Simulation summary

Crystal, Space group, System, Functional, Result
RuTi2O6, P312, -, TPSS, electronic density of states near the Fermi level (within about 0.2 eV) 0.321 states/eV per atom; DOS spin polarization near E_F -87.17 %; largest atomic spin magnetic moment 1.281 Bohr magnetons
ordered GaP0.875Sb0.125, I-42m, +1.6% biaxial strain in the (001) plane, TPSS, computed lowest direct band-gap energy E_dir 1.151 eV
Li2CrBr4, C2/m, +0.8% biaxial strain in the (010) plane, PBEsol, magnetic moment 0.00 μB per atom
Ag5Al3, C2/m, -, PBEsol, atomic volume 16.1 Å³ per atom
Sc5Bi4S, I4/mmm, -, r2SCAN, atomic volume 25.4 Å³ per atom
Ti4Ga3Al, Pmm2, -, PBEsol, formation energy from the elements -0.46 eV per atom
ordered Sr0.5Ca0.5PdAl2Si, C2, -1.2% biaxial strain in the (100) plane, PBEsol, computed VBM–CBM gap 0.00 eV
LaRuPbSi, P21/m, -1% uniaxial strain along [010], r2SCAN, lattice parameter along the a axis 4.571 Å; b-axis lattice constant 4.372 Å; lattice parameter c 9.120 Å; ρ 8.824 g/cm^3; nearest-neighbor distance averaged over all atoms 2.645 Å; smallest first-neighbour distance of silicon 2.386 Å
CaFe3O4, Pm-3m, spins 120° order, r2SCAN, magnetic moment 0.00 μB per atom
CsSnSb, P63mc, -, PBEsol, θ_D^el 153.1 K
CuAuNiSn2, P3m1, -, AM05, electronic density of states near the Fermi level (within about 0.2 eV) 0.312 states/eV per atom
ordered LiSn0.5Ge0.5S2, Cm, -1% biaxial strain in the (100) plane, HSE06, computed lowest direct band-gap energy E_dir 2.897 eV; E(ε) − E(0) 1.593 meV/atom; avg. in-plane stress (+ = tension) -0.852 GPa